First-principles data

Formula, System, Method, Remark, Highest occupied state of the slab referenced to the vacuum level [eV], E_CBM − E_vac of the slab [eV]
OH-terminated amorphous HfO2 (6.7 OH nm⁻²), "inhibitor layer of (dimethylamino)dimethyl(octyl)silane (bound by SiMe2(nOct)(NMe2) + H* → SiC10H23* + C2H7N), 1.19 nm² surface unit cell, packing density 0.8 molecules/nm²", r²SCAN+rVV10, one patch of a glass that a learned potential made; sensitive to the site; this layer may not form, -5.76, -1.46